Calculated properties

triclinic YTi₃O₆ (P1̄) by DFT-r2SCAN -> formation enthalpy -3.29 eV/atom
Pb3Al4O9 (Cmm2) by DFT-r2SCAN -> self-trapping energy E_ST of a hole 0.54 eV, hole polaron level above the VBM 1.46 eV
tetragonal LaCo₂Ga₅ (P4/mmm) by DFT-r2SCAN -> formation enthalpy -0.33 eV/atom
monoclinic lithium hexatitanate (Li₂Ti₆O₁₃) (C2/m) by DFT-r2SCAN -> mass density 3.25 g/cm³, cohesive energy per atom 6.42 eV/atom
orthorhombic Ti₃Sn₉O₁₆ (C222) by DFT-r2SCAN -> formation enthalpy -2.04 eV/atom
Co2Te3O12 (Cmm2) by DFT-r2SCAN -> mass density 5.99 g/cm³, decomposition energy (negative if stable) 114 meV/atom, cohesive energy per atom 3.92 eV/atom
monoclinic Al₉O(TeO₆)₄(OH) (Cm) by DFT-r2SCAN -> formation enthalpy -2.38 eV/atom
Ta3W12MoN24 (P63/mcm) by DFT-r2SCAN -> bulk modulus B 270 GPa
monoclinic LiCaAlN₂ (P2₁/c) by DD-r2SCANH -> DD-r2SCANH minimum direct gap minus fundamental gap 0.02 eV
monoclinic Li₁₁Mg₂Ga₅Al₆O₂₄ (C2/m), neutral Ga vacancy defect, at the Ga-rich extreme by DFT-r2SCAN -> E_form 8.92 eV
hexagonal PdCuIn₂ (P6₃/mmc) by rev-vdW-DF2 -> formation enthalpy -0.15 eV/atom
YCu2ScTeSe3 (P63mc) by DFT-HSE06 -> cell volume per atom 23.8 Å³/atom